Computed values

The complex formed by the C vacancy and the C vacancy in 4H-carborundum (4H polytype, charge +1, spin 1/2, on the hexagonal site of C and the quasi-cubic site of C, about Cs symmetry, nucleus: Si with 3 C at 1.87 to 1.91 Å and 1 Si at 2.62 Å, with the most spin, mean of 2 alike) was studied in r2SCAN on HSE06 geometries (remark: the isotropic part lacks core polarization), where its ²⁹Si Fermi contact term equals -240 MHz and its axial spin-dipolar term b of the ²⁹Si A-tensor (A∥ = a_iso + 2b) equals -30.0 MHz.
Within LAK on r2SCAN geometries, an O atom (bonded to 3 In; 2.84 Å from the defect) at interstitial H (charge +1; as a hydroxyl; nearest metals In at 2.6 Å, In at 2.6 Å, In at 2.8 Å, In at 2.8 Å and In at 3.5 Å) in amorphous In2O3 (remark: such values missed their lab check; a learned potential made the glass) is found to have a ¹⁷O QCC (C_Q) of 3.65 MHz.
the reaction Al(C2H5)3* → Al(C2H5)2* + C2H5* on Al-terminated RuAl(100) precovered with 1.9 tmm per nm² (1.07 nm² cell, tmm: trimethylenemethane) was studied in harmonic transition-state theory on optB88-vdW//rev-vdW-DF2 (remark: the same calculation in rev-vdW-DF2 missed its lab check on clean surfaces' barriers; the barrier may be too high, as the path starts above the reactants' lowest state; may be too fast, as any rise to the separated fragments isn't counted), where its log10 k_fwd (s⁻¹) at 200 °C equals 1.9, its log10 k_fwd (s⁻¹) at 300 °C equals 3.9, its log10 k_fwd (s⁻¹) at 400 °C equals 5.2 and its base-10 logarithm of the reaction probability per incident gas molecule at 300 °C, if not blocked by the layer equals -2.0.
An ordered monolayer of the thiol C4H10S (R-SH → RS* + ½ H2, R = butyl) on (0001) face of bare ruthenium (surface density 5.29 molecules per nm², 1 in each cell) was studied in BEEF-vdW on rev-vdW-DF2 geometries (remark: this kind of calculation missed its lab check; such changes were mostly too negative), where its work function shift ΔΦ on coating equals -2.26 eV.
Within ωB97M-V//ωB97X-D3(BJ), the gas-phase dissociative ionization e⁻ + AlMe(nBu) → Al(nBu)⁺ + CH3 + 2 e⁻ (remark: not checked against measurements) is found to have a thermochemical threshold at 0 K of 8.99 eV.
a single Re adatom on free-standing monolayer h-BN containing a B monovacancy with its 3 edge atoms substituted by O was studied in rev-vdW-DF2 on r2SCAN+rVV10 geometries (remark: the same calculation in r2SCAN+rVV10 missed its lab check), where its energy at the most stable site relative to an adatom on the pristine sheet equals -0.39 eV.
the gas-phase ion-pair formation e⁻ + B(vinyl) → B⁺ + C2H3⁻ + e⁻ was studied in CCSD(T)//ωB97X-D3(BJ) (remark: not checked against measurements), where its thermochemical threshold at 0 K equals 11.78 eV.
Within HISS, H interstitial in amorphous In-Ga-Zn-O (In:Ga:Zn = 1:1:4) (structure 4, 156 atoms per cell) (remark: a learned potential made the glass; not checked against measurements) is found to have a charge transition level ε(+1/-1) below the CBM using the lowest-energy site of each charge state (-1 state restricted to the hydride) of -0.19 eV and a (+1/-1) charge transition level below the conduction band minimum, between the most stable site of each charge state of 0.37 eV.
An Al interstitial defect in molybdenum hemicarbide (Mo2C) in Pbcn, no. 60 was studied in optB86b-vdW on r2SCAN geometries (remark: not checked against measurements), where its impurity formation energy of Al with μ_Al = E_bulk(Al) equals 4.35 eV.
Within optB88-vdW//rev-vdW-DF2, SiHCl3_ads → SiHCl2_ads + Cl_ads on silicon-terminated tetragonal MoSi2(112) (remark: the same calculation in rev-vdW-DF2 missed its lab check) is found to have an activation barrier relative to the adsorbed reactant of 0.65 eV and an apparent activation energy relative to the gas-phase reactant of 0.15 eV.
Within B3LYP-D4/C-PCM, Ge-O bond breaking by HF(aq) in GeO2 modeled as a Ge(OH)3-OGe(OH)3 cluster (3 additional explicit H₂O, etchant at 1 mol L⁻¹, associative reaction path) (remark: this method missed its lab check) is found to have a ΔG(lower → upper point) at T = 25 °C using the barrier-determining pair from ωB97M-V of 22.1 kJ mol⁻¹.
a bilayer of α-In2Se3 (fourfold side down) on α-In2Se3 (fourfold side up) sliding from AcBbA BaAcB to AcBbA CbBaC stacking (stacking listed bottom to top, anions in uppercase) was studied in LDA (remark: not checked against measurements; a change to the β form may be easier than sliding), where its sliding barrier (out of AcBbA CbBaC stacking) equals 27.15 meV per unit cell, its sliding barrier per area (out of AcBbA CbBaC stacking) equals 1.978 meV/Å² and its sliding barrier (out of AcBbA BaAcB stacking) equals 17.20 meV per unit cell.